AgBCl4 (P-42c) by r2SCAN+rVV10 -> m*_DOS (electrons) 0.46 m0, conduction band effective density of states Nc at room temperature 7.9e+18 per cm³, E_CB2 − E_CB1 1.44 eV, effective mass (holes) 2.1 m0, mh* (DOS) 2.0 m0, Nv at room temperature 7.3e+19 per cm³
DyCr6Ge6 (Amm2) by r2SCAN -> shear modulus G 80.1 GPa, modulus of elasticity 182 GPa, transverse contraction ratio 0.14, D_calc 7.37 g/cm3, hydrostatic bulk modulus 78.9 GPa, elastic anisotropy (universal index) 0.26
Au3 Ba3 Mg1 (C2/m) by r2SCAN -> atomic volume 32 Å^3/atom
Cu2 Sb1 Y5 (I4/mcm) by r2SCAN -> g(EF) 0.88 per eV per atom
Cr1 O6 Pt1 Ta1 (P4_2nm) by r2SCAN+U -> main component Vzz of the EFG tensor at Cr -1.45 ×10²¹ V/m², Cr quadrupolar asymmetry parameter ηQ 0.88, abs(CQ) for Cr 5.27 MHz, highest Cr NQR frequency 2.95 MHz, main component Vzz of the EFG tensor at Ta -13.7 ×10²¹ V/m², Ta quadrupolar asymmetry parameter ηQ 0.74
Bi6 Mg1 O16 S2 (C2) by r2SCAN -> abs(CQ) for S 3.92 MHz, highest S NQR frequency 2.04 MHz
As4 Co3 La2 Pt1 (P-4m2) by r2SCAN -> log-log slope of magnetic moment versus volume 1.11, hydrostatic bulk modulus 127 GPa
Ge2 La1 Pt1 Ru1 (P4/nmm) by r2SCAN (remark: metallic, and in good metals electrons carry most of the heat) -> ratio of bulk to shear moduli (K/G) 2.66, longitudinal wave speed cL 4.56 km s⁻¹, shear sound velocity 2.28 km s⁻¹, vm 2.56 km s⁻¹, θ_Debye 286 K, minimum lattice thermal conductivity 0.71 W/mK